According to DFT (r2SCAN), Fe6InSi in P4/mmm (remark: doubtful: it relaxed to a cell whose proportions differ from the given one's by over 8%; without LO-TO splitting) has a highest-frequency Γ mode without LO–TO splitting of 337 cm-1.

According to DFT (PBEsol), rhombohedral Ga3O8ScZn2 in R-3m (remark: without LO-TO splitting) has a highest-frequency Γ mode without LO–TO splitting of 666 cm-1.